Computed values

[B3LYP-D4/C-PCM] first transition state in the aqueous cleavage of the Ge-Ge bond of Ge(GeH3)3-GeH3 (a cluster model of germanium) by water (helped by H3PO4), 3 further explicit waters, etchant at 1 mol/L, direct path with no adduct; at this point: Ge-O forms and Ge-Ge breaks: Ge-Ge distance (bond to the leaving group) = 3.479 Å, magnitude of the imaginary frequency = 103 cm-1, Ge-O distance (forming bond) = 1.992 Å, angle between the forming bond and the bond to the leaving group = 164 degrees
[HSE06 on r2SCAN+rVV10 geometries] vertical stack of monolayer GaSe (top) and polar monolayer CuBiP2Se6 (bottom), √3×√3 overlayer rotated by 30° on a 1×1 polar layer strained to match it, the polar layer's out-of-plane polarization pointing away from GaSe, which sits on the face lacking Cu (remark: not checked against measurements): valence band maximum relative to the vacuum above (at 0.36 of the way from Γ to M in the supercell's folded zone) = -6.155 eV, share of the valence band maximum on layer 1 from the bottom = 34 %, share of the valence band maximum on layer 2 from the bottom = 66 %, conduction band minimum relative to the vacuum above (at Γ in the supercell's folded zone) = -3.995 eV, share of the conduction band minimum on layer 1 from the bottom = 97 %, share of the conduction band minimum on layer 2 from the bottom = 3 %
[HSE06-D3(BJ)//r2SCAN+rVV10 with a CCSD(T) cluster correction] α-cristobalite SiO2(101) slab with 4.9 single Si–OH groups per square nanometer of surface, reaction O-H* + SiMe(OMe)3 + H2O → O-SiMe(OMe)2* + MeOH + H2O (first ligand exchange), calculated in a cell of 1.63 square nanometers (remark: not checked against measurements): co-adsorption energy of both molecules before reaction (negative if bound) = -1.82 eV, reaction energy (from the separated reactants to the separated products) = -0.65 eV, reaction energy (from the separated reactants to the adsorbed products, before desorption) = -1.77 eV, desorption energy of both gaseous products = 1.13 eV
[ωB97X-D3(BJ)] the gas-phase protolysis WF6 + CH3CH2OH → W(CH3CH2O)F5 + HF: W-F distance (reacting bond in the first reactant) = 1.84 Å, W-F Mayer bond order (reacting bond in the first reactant) = 1.09, Hirshfeld charge on the W in the first reactant = 0.99 e, H-O distance (reacting bond in the second reactant) = 0.96 Å, H-O Mayer bond order (reacting bond in the second reactant) = 0.98
[PBE0-D3(BJ)//ωB97X-D3(BJ)] the gas-phase dissociative ionization e⁻ + Sc(NEtMe)2(OH) → Sc(NEtMe)2 + OH⁺ + 2 e⁻ (remark: not checked against measurements): thermochemical threshold energy at 0 K = 18.30 eV
[DD-r2SCAN] monoclinic HfO2 (P21/c), Si on Hf's site next to Si on Hf's site, net spin 0 μB at charge -2 and 1 μB at charge -3, in a metastable form at charge -2 (remark: a lower electronic state was found; one charge is never the lowest (negative U); the pair isn't bound at some charges; such values missed their lab check): vertical photoionization energy (electron release from charge -3) = 2.97 eV
[transition-state theory with Eckart tunneling on PBE0-D3(BJ)//ωB97X-D3(BJ)] the gas-phase ligand exchange TaH2Cl3 + SiH4 → TaH3Cl2 + SiH3Cl (remark: not checked against measurements): log10 of the rate constant in cm³ molecule⁻¹ s⁻¹ (100 °C, high-pressure limit) = -23.7, log10 of the rate constant in cm³ molecule⁻¹ s⁻¹ (200 °C, high-pressure limit) = -21.5, log10 of the rate constant in cm³ molecule⁻¹ s⁻¹ (300 °C, high-pressure limit) = -20.1, log10 of the rate constant in cm³ molecule⁻¹ s⁻¹ (400 °C, high-pressure limit) = -19.0
[r2SCAN-D4//ωB97X-D3(BJ)] gas-phase conversion of WO2Cl2 to WO2(SiCl3)Cl via silylation by Si2Cl6 with release of SiCl4 (remark: not checked against measurements): reaction enthalpy at 298 K = 40.9 kJ/mol
[RPBE//rev-vdW-DF2] dissociation of adsorbed WCl5 into WCl4* and Cl* on Si-terminated WSi2(112) (tetragonal phase) bearing 4.8 CH3 per nm², 1.24 nm² of surface per periodic cell (remark: the surface itself rearranges; the layer rearranges into a higher form than its reference, and a lower one may exist; getting through the layer probably has a higher barrier): energy of the transition state relative to the gas-phase reactant = 2.50 eV
[DD-PBE0 on HSE06 geometries] diamond cubic Si (Fd-3m), Zn on Si's site next to interstitial Ni, charge 0, spin 1, about C3v symmetry, nucleus: Si with 4 Si at 2.34 to 2.37 Å and 1 Ni at 2.59 Å, 2.59 Å from the atom with the most spin, mean of 3 alike (remark: the ground state is unsure): net spin on the atom (in its Voronoi cell) = 0.004 electrons
[HSE] Ga-site vacancy close to the Al2O3/In0.5Ga0.5As(110) interface, 9.1 Å into In0.5Ga0.5As from interface 2, lower (110) face of In0.5Ga0.5As against Al2O3, site bonded to 4 As (remark: one site in one model): net spin moment (charge state -1) = 2 μB, shortest distance across the vacancy, As-As (charge state -1) = 3.61 Å, largest Hirshfeld spin of one atom, on As (charge state -1) = 0.54 μB
[r²SCAN] Zr at the Σ9 (221)[1-10] symmetric tilt grain boundary in fcc Rh, substituting on the most open Rh site, one solute atom per 0.87 nm² (remark: this method missed its lab check): segregation energy from a substitutional site in bulk Rh (negative if bound) = -0.41 eV